DFT results

* Sc2MgAg (P4mm): r2SCAN meta-GGA largest spin magnetic moment in an atom-centered sphere 0.49 μB
* strontium titanium vanadium oxide Sr4Ti3VO12 (I4/mmm): r2SCAN+U largest spin magnetic moment in an atom-centered sphere 0.77 μB